First-principles data

Calculations on the elementary step H2* → 2H* on the Ni(111) surface with r2SCAN+rVV10//rev-vdW-DF2 (remark: the same calculation in rev-vdW-DF2 missed its lab check; it probably has a faster way to split) yield an activation barrier relative to the adsorbed reactant of 0.07 eV and a transition-state energy referenced to the vapor-phase reactant of -0.28 eV.

Calculations on the reaction Mo(NH)* → MoN* + H* on Mo/N-terminated β-Mo2N(001) with rev-vdW-DF2 (remark: this method missed its lab check; the program warned about an electronic state) yield an activation barrier relative to the adsorbed reactant of 0.90 eV.

With rev-vdW-DF2, we obtain for CHCCCH2CHCO* → CHCH2CCCH* + CO* on Rh(211) (remark: this method missed its lab check) an activation barrier relative to the adsorbed reactant of 0.43 eV.

Calculations on the reaction Mo((CH3)3CN)(N(CH3)2)2* → Mo(N(CH3)2)2* + (CH3)3CN* on Si-terminated tetragonal MoSi2(112) with rev-vdW-DF2 (remark: this method missed its lab check; the barrier may be far too high, as the path may not begin at the reactant's lowest pose) yield an activation barrier relative to the adsorbed reactant of 0.95 eV.